First-principles data

With r2SCAN+rVV10, we obtain for C8H5FeNO2S (P21/m) a formation energy of -0.14 eV per atom.
With DFT (r2SCAN), we obtain for Co3Fe2Ir2 (C2/m) a formation energy of 0.00 eV per atom.
Calculations on KCdRhF6 (Imma) with DFT (r2SCAN) yield a formation energy of -2.29 eV per atom.
Calculations on La4Sn3Zr (I4/mcm) with DFT (r2SCAN) yield a formation energy of -0.81 eV per atom.